beta-Ga2O3 (010) (clean surface), surface Ga atom (bonded to 3 O, and to C of the adsorbate; 0.1 Å below the adsorbate-free surface's top heavy atom) beside reacted hexafluoroacetylacetone (enol) (split into C5HF6O2 (on Ga and O) and H (on O)), surface coverage 0.73 nm⁻² | HSE06 ΔSCF on r2SCAN+rVV10 geometries (remark: its lab check passed, but had no case like this; the surface is metastable, as it has a lower form; other products may be lower) | core-level Ga 2p3/2 binding-energy shift (relative to the substrate's own line): 0.29 eV
amorphous SiO2 bearing 4.1 OH groups per square nanometer, Ga atom (bonded to 3 O of the surface) of the adsorbed product of the step O-H* + (O)2GaEt* → (O)3Ga* + C2H6 (earlier: GaEt3 binds at O-H and loses Et as C2H6, then the grafted group loses Et as C2H6 to another O-H), surface coverage 0.69 nm⁻² | HSE06 ΔSCF on r2SCAN+rVV10 geometries (remark: not checked against measurements; one small patch, and a learned potential made the glass; the surface is metastable, as it has a lower form; the product may have lower forms) | core-level Ga 2p3/2 binding-energy shift (relative to Ga bonded to 3 C in gaseous GaEt3): 2.65 eV
bare a-InGaZnO4, surface Ga atom (bonded to 3 O, and to N of the adsorbate; 1.1 Å below the adsorbate-free surface's top heavy atom) beside reacted SiH3(NiPr2) (split into C6H16NSi (on Ga and O) and H (on Zn)), surface coverage 0.86 nm⁻² | r2SCAN ΔSCF on r2SCAN+rVV10 geometries (remark: its lab check passed, but had no case like this; one small patch, and a learned potential made the glass; other products may be lower) | core-level Ga 2p3/2 binding-energy shift (relative to the substrate's own line): 0.99 eV | initial-state part of the Ga 2p3/2 shift (relative to the substrate's own line): 0.89 eV | final-state (screening) part of the Ga 2p3/2 shift (relative to the substrate's own line): 0.10 eV
bare, unpassivated (10-10) GaN, surface Ga atom (bonded to 3 N, and to O of the adsorbate; level with the adsorbate-free surface's top heavy atom; Ga-N 1.90 to 1.93 Å, Ga-adsorbate O 1.87 Å) beside reacted acetylacetone (enol) (split into C5H7O2 (on Ga) and H (on N)), surface coverage 1.01 nm⁻² | r2SCAN ΔSCF on r2SCAN+rVV10 geometries (remark: its lab check passed, but had no case like this; other products may be lower) | core-level Ga 2p3/2 binding-energy shift (relative to the substrate's own line): 0.69 eV | initial-state part of the Ga 2p3/2 shift (relative to the substrate's own line): 0.36 eV | final-state (screening) part of the Ga 2p3/2 shift (relative to the substrate's own line): 0.33 eV